DFT results

- KCu4Se3 (space group P4/mmm): r2SCAN calculated density 5.65 g cm⁻³, signed distance to the hull of all other phases (positive above) 13 meV atom⁻¹, total DOS at the Fermi energy 0.38 per eV per atom